{"compound": "monoclinic C13H9AgN4O3", "space_group": "Cc", "method": "r2SCAN+rVV10", "dE_g/dP [meV/GPa]": -46.6, "computed volume deformation potential of the band gap aV [eV]": 0.76, "computed derivative of the smallest direct gap with respect to ln V [eV]": 0.61, "bulk modulus [GPa]": 16.2}